Simulation summary

Calculations on the bond-breaking step Mo(CH₂CHCHCH₂)₃* → Mo(CH₂CHCHCH₂)₂(CH₂CHCHCH)* + hydrogen adatom on molybdenum (110) with a preadsorbed NH density of 9.1 nm⁻² (1.75 nm² surface supercell) with r2SCAN+rVV10//rev-vdW-DF2 (remark: the same calculation in rev-vdW-DF2 missed its lab check on clean surfaces' barriers; an adsorbed state may be short-lived; the layer has a lower arrangement that the search missed; the barrier may be too low, as DFT didn't follow the whole path) yield an activation barrier from the adsorbed reactant of 0.97 eV.
With r2SCAN+rVV10, we obtain for Ir replacing Mo (Ir(Mo)) in 2H-molybdenum(IV) selenide a Bader charge of the Ir atom (defect charge +1) of 0.04 e, a Bader charge of the Ir atom (defect charge 0) of 0.06 e and a Bader charge of the Ir atom (defect charge -1) of -0.01 e.
Calculations on MoF* → Mo* + F* on Si-terminated Mo₃Si(110) with 5.9 F/nm² preadsorbed (1.35 nm² surface supercell) with harmonic transition-state theory on optB88-vdW//rev-vdW-DF2 (remark: the same calculation in rev-vdW-DF2 missed its lab check on clean surfaces' barriers; the layer rearranges into a higher form than its reference, and a lower one may exist; the barrier may be too high, as the path starts above the reactants' lowest state; may be too fast, as any rise to the separated fragments isn't counted) yield a log10 of the forward rate constant in s⁻¹ (200 °C) of 0.9, a log10 of the forward rate constant in s⁻¹ (300 °C) of 2.8 and a log10 of the forward rate constant in s⁻¹ (400 °C) of 4.2.
Calculations on an ordered monolayer of the thiol C4H10S (R-SH → RS* + H*, R = butyl, H* on a surface anion) on bare monoclinic ZrO2(001) (2.48 molecules per nm², 2 per cell) with rev-vdW-DF2 (remark: this kind of calculation missed its lab check; such changes were mostly too negative; the surface may rebuild to a lower form) yield a change in work function on coating (the step in the vacuum level, with no band bending) of -0.74 eV.
Calculations on an ordered monolayer of the amine C12H27N (R-NH2 → RNH2*, R = dodecyl) on unmodified AlN (10-10) surface (3.24 molecules per square nanometre, with 1 in the computational cell) with r2SCAN+rVV10 on rev-vdW-DF2 geometries (remark: not checked against measurements; protons moved, so the layer isn't quite the equation's product) yield a reaction energy per molecule (from the uncoated surface and the gas, negative if favourable) of -3.53 eV.
Calculations on an ordered monolayer of the carboxylic acid C7HF5O2 (R-COOH → RCOO* + H*, R = pentafluorophenyl, H* on a surface anion) on rutile TiO₂, clean (110) surface with optB88-vdW on rev-vdW-DF2 geometries (remark: this kind of calculation missed its lab check; sensitive to the slab's thickness) yield a packing density with the lowest energy per molecule (out of 2.09, 2.61 and 3.49) of 2.09 molecules/nm².
Calculations on migration of the Mg(Ni)–V(Ni) pair in nickel [#225] (path: the lowest for long-range travel) with PBEsol yield a migration barrier of 1.29 eV.
With ωB97X-D3(BJ), we obtain for the reactant complex of the gas-phase oxygen transfer Rh(EtCp) + N2O → RhO(EtCp) + N2 (spin multiplicity 3) a N-O distance (bond that the reaction breaks) of 1.18 Å, a N-O Mayer bond order (bond that the reaction breaks) of 1.83, a Rh-O distance (bond that the reaction forms) of 4.34 Å and a Rh-O Mayer bond order (bond that the reaction forms) of 0.03.
With r2SCAN on r2SCAN+rVV10 geometries, we obtain for γ-InSe (R3m) doped with Sn on 3.12% of the In sites (5.3×10²⁰ cm⁻³) (bulk layered crystal, periodic array of neutral dopants, site beside 3 Se and 1 In (in its layer's upper half, along z), at the undoped r2SCAN+rVV10 lattice, site symmetry m, no spin-orbit coupling) (remark: not checked against measurements; another form is close in energy, and other methods may prefer it; a negative gap means that bands overlap; its carriers are neither clearly free nor bound) a calculated gap between the doped cell's filled and empty bands (at the sampled k-points) of -0.074 eV.
With BEEF-vdW + harmonic transition-state theory on rescaled rev-vdW-DF2 geometries and vibrations, we obtain for inward transport of nitrogen atoms at the (0001)-oriented titanium surface (N at 1.9 at./nm², from its strongest binding site on the surface to its strongest within 2.15 Å below it) (remark: the same calculation in rev-vdW-DF2 missed its lab check; magnetic, but relaxed without spin) a log10 of the rate constant in s⁻¹ (200 °C) of 6.1, a log10 of the rate constant in s⁻¹ (300 °C) of 7.3 and a log10 of the rate constant in s⁻¹ (400 °C) of 8.1.
Calculations on Mn on Hf's site in HfSiO4 [I41/amd] (charge -2, spin 5/2, about D2d symmetry, nucleus: Si with 4 O at 1.60 to 1.64 Å, 3.0 Å from the atom with the most spin, mean of 2 alike) with DD-PBE0 on HSE06 geometries yield a net spin on the atom (in its Voronoi cell) of 0.000 electrons.
Calculations on the Ti-Mg pair (Ti(Si)–Mg(Si)) in β-trisilicon tetranitride [#176] (charge -1, spin 1/2, about C1 symmetry, nucleus: Ti with 4 N at 1.77 to 1.91 Å, part of the defect, 4.59 Å from the atom with the most spin) with DD-PBE0 on HSE06 geometries (remark: not checked against measurements) yield a quadrupole coupling eQVzz/h of ⁴⁷Ti of -29.2 MHz.
With HSE06, we obtain for Bi on Y's site in cubic Y2O3 [Ia-3] (in its lowest form at each charge) (remark: not checked against measurements) a lowest principal value of the elastic dipole (positive if it expands the crystal) (charge -2, Fermi level at the valence band top) of 13.8 eV, a middle principal value of the elastic dipole (positive if it expands the crystal) (charge -2, Fermi level at the valence band top) of 16.0 eV and a highest principal value of the elastic dipole (positive if it expands the crystal) (charge -2, Fermi level at the valence band top) of 17.0 eV.
With HSE06 ΔSCF on r2SCAN+rVV10 geometries, we obtain for a C atom (in CH3Ga; bonded to 3 H and Ga) of the adsorbed product of the step O-H* + O-GaMe2* → (O)2GaMe* + CH4 (earlier: GaMe3 binds at O-H and loses Me as CH4) on hydroxylated β-Ga2O3(010), with 5.8 terminal OH and 5.8 bridging OH per nm² (coverage 0.73 per nm²) (remark: not checked against measurements; the product may have lower forms) a core-level C 1s binding-energy shift (relative to C bonded to 3 H and Ga in gaseous GaMe3) of -1.04 eV.
Calculations on ZnTe (F-43m) with Na on 6.25% of the Zn sites (1.1×10²¹ cm⁻³) (periodic array of neutral dopants, at the undoped r2SCAN+rVV10 lattice, no spin-orbit coupling) with r2SCAN (remark: not checked against measurements) yield a shift of the valence band edge on doping (aligned at the host's cores) of 0.106 eV, a spectral weight kept by the valence band edge of 94 %, a share of the valence band edge on Na of 0.1 %, a shift of the conduction band edge on doping (aligned at the host's cores) of 0.150 eV, a spectral weight kept by the conduction band edge of 88 % and a share of the conduction band edge on Na of 0.1 %.
With r2SCAN+rVV10, we obtain for an N atom (bonded to 2 C and Si, and to In of the surface) of intact adsorbed SiMe3(NMe2) on clean (111) facet of bixbyite-structured In₂O₃ (surface coverage 0.56 nm⁻²) a bond length N-C of 1.48 Å, a bond length N-Si of 1.83 Å, a bond length N-In (to the surface) of 2.44 Å and a height above the adsorbate-free surface's top heavy atom of 1.2 Å.